Simulation summary

Pt₃Ag₅ (space group Cmmm, no. 65) was studied in EAM (force field), where its bulk modulus equals 146 GPa. Within PBEsol, Fe₃GaAl₂ (space group P4/mmm, no. 123) is found to have a bulk modulus of 192 GPa. Within PBEsol, InAl₂P₂As (space group Imm2, no. 44) is found to have a bulk modulus of 75 GPa. VCu₃O₆ (space group Cmc2₁, no. 36) was studied in PBEsol, where its bulk modulus equals 50 GPa. ZrTiGe₂Te₂ (space group P4mm, no. 99) was studied in PBEsol, where its bulk modulus equals 100 GPa. Within PBEsol, CrCo5 (space group C2/m) (remark: doubtful) is found to have a bulk modulus of 221 GPa. FeCo₆Ni₂ (space group Immm, no. 71) was studied in PBEsol, where its bulk modulus equals 234 GPa. Zn₃Hg₄STe₆ (space group Cm, no. 8) was studied in Stillinger-Weber (force field), where its bulk modulus equals 50 GPa. Ba₂SrSn₂Sb₄ (space group C2/m, no. 12) was studied in PET-OMat-S (machine-learned potential), where its bulk modulus equals 23 GPa. Within PET-MAD-S 1.6 (machine-learned potential), Y5PdTe4 (space group I4/m) is found to have a bulk modulus of 46 GPa. Within PBEsol, Ca3SiN3 (space group R-3) is found to have a bulk modulus of 90 GPa. Within PET-OMat-S (machine-learned potential), PbSn₅Te₆ (space group C2/m, no. 12) is found to have a bulk modulus of 38 GPa. Nb₂Al₃Pt₃ (space group Pmmn, no. 59) was studied in PET-OMAD-S (machine-learned potential), where its bulk modulus equals 177 GPa. LaInPo₂ (space group Amm2, no. 38) was studied in PBEsol, where its bulk modulus equals 48 GPa. Ni2SeTe2 (space group P-1) was studied in PET-OMat-S (machine-learned potential), where its bulk modulus equals 54 GPa. Within MACE-MPA-0 (machine-learned potential), YbAsO4 (space group I41/amd) is found to have a bulk modulus of 87 GPa. Within PBEsol, CaMg₃La₂Pt₄ (space group C222, no. 21) is found to have a bulk modulus of 85 GPa. CoNi₃ (space group R3̄m, no. 166) was studied in MACE-MPA-0 (machine-learned potential), where its bulk modulus equals 214 GPa. In₅P₃As₂ (space group R3̄m, no. 166) was studied in SevenNet-0 (machine-learned potential), where its bulk modulus equals 74 GPa. Within PBEsol, Mg₈La (space group I4/mmm, no. 139) is found to have a bulk modulus of 37 GPa. Fe₃CoPt₄ (space group P4/mmm, no. 123) was studied in PBEsol, where its bulk modulus equals 238 GPa. Within rVV10, Sn₂GeZnO₄ (space group Pm, no. 6) is found to have a bulk modulus of 27 GPa. Within PBEsol, ScTaO₄ (scandium tantalate) (space group P2₁, no. 4) is found to have a bulk modulus of 202 GPa. Within PBEsol, Pd₃AuSn₂Sb₆ (space group R3̄, no. 148) is found to have a bulk modulus of 93 GPa.